[r2SCAN+rVV10] AlN(0001) with 75% F coverage relative to the top-layer Al sites, surface Al atom (bonded to 3 N, and to C of the adsorbate; 1.8 Å below the adsorbate-free surface's top heavy atom) beside reacted GaMe3 (split into C2H6Ga (on Al and F) and CH3 (on Al)), areal coverage of 1.00 per square nanometer (remark: the slab has an unscreened polarization field; other products may be lower): minimum bond distance r_min(Al–N) = 1.85 Å, max. Al-N bond distance = 1.87 Å, surface–adsorbate Al–C bond length = 2.35 Å
[r2SCAN+rVV10] clean (0001) surface of β-Si3N4, Al atom (bonded to 3 N of the surface) of reacted AlMe2(OiPr) (split into Al (on N), 2 × CH3 (on Si) and C3H7O (on Si)), areal coverage of 0.67 per square nanometer (remark: the surface is metastable, as it has a lower form; other products may be lower): minimum adsorbate–substrate bond length d(Al–N) = 1.87 Å, longest adsorbate–surface Al–N bond = 1.89 Å, height above the topmost non-hydrogen atom of the adsorbate-free surface = -0.2 Å